DFT results

Q: What does PBEsol ΔSCF on r2SCAN+rVV10 geometries give for a surface Co atom (bonded to H and 9 Co; level with the adsorbate-free surface's top heavy atom; one of 6 alike) beside reacted GeH4 (split into GeH (on Co) and 3 × H (on Co)) on pristine Co(0001) (surface coverage 1.19 nm⁻²) (remark: its lab check passed, but had no case like this; other products may be lower; about the mean of a spin-split line)?
A: The Co 2p3/2 binding energy shift relative to the substrate peak is -0.15 eV.

Q: What does r2SCAN ΔSCF on r2SCAN+rVV10 geometries give for a surface Co atom (bonded to 7 Si, and to W of the adsorbate; 0.2 Å below the adsorbate-free surface's top heavy atom) beside reacted WF6 (split into F5W (on Co and Si) and F (on Si)) on clean Si-Co-Si trilayer-terminated CoSi2(111) (surface coverage 0.91 nm⁻²) (remark: its lab check passed, but had no case like this; other products may be lower)?
A: The Co 2p3/2 binding energy shift relative to the substrate peak is 0.76 eV, the initial-state contribution to the substrate-referenced cobalt 2p3/2 binding-energy shift is 0.89 eV and the final-state relaxation term in BE(Co 2p3/2) − BE(substrate Co 2p3/2) is -0.13 eV.